When substitutional Sn on the Hf site (SnHf) in m-HfO2 (charge -1, spin 1/2, about C1 symmetry, nucleus: O with 3 Hf at 2.12 to 2.19 Å and 1 Sn at 2.31 Å, 2.31 Å from the atom with the most spin) is calculated with PBEsol on HSE06 geometries (remark: this charge is never the stable one), the isotropic hyperfine interaction with the oxygen-17 nucleus is -87.1 MHz, the ¹⁷O dipolar hyperfine coupling T (A∥ = a_iso + 2T) is -11.1 MHz, the ¹⁷O quadrupole coupling constant is -1.00 MHz and the ∫(ρ↑ − ρ↓) dV over the atom's Voronoi cell is 0.089 electrons.

We ran DD-PBE0 on HSE06 geometries on substitutional Se on the O site (SeO) in low quartz (SiO2) (charge +1, spin 1/2, about C1 symmetry, nucleus: O with 2 Si at 1.62 Å, 2.88 Å from the atom with the most spin) and found that its isotropic hyperfine interaction with the oxygen-17 nucleus is -11.9 MHz, its ¹⁷O dipolar hyperfine coupling T (A∥ = a_iso + 2T) is -3.32 MHz, its ¹⁷O quadrupole coupling constant is -5.48 MHz and its ∫(ρ↑ − ρ↓) dV over the atom's Voronoi cell is 0.022 electrons.